Computed values

Y₂InAs [Cmcm, #63], compare: mixture
functional: LDA against the same mixture
energy in LDA above the mixture of its competing phases: 25 meV per atom

PbLuO2F [Pnma], compare: mixture
functional: LDA against the same mixture
energy in LDA above the mixture of its competing phases: 39 meV per atom